formula & symmetry & system & theory & phonon-limited resistivity at 300 K [μΩ cm] \\
\hline
intermetallic AgNi$_2$In & P6$_3$/mmc & constrained to the MgNi$_2$In lattice & r2SCAN & 12.2 \\
intermetallic Hf$_2$WRu & P4/mmm & - & PBEsol & 9.6 \\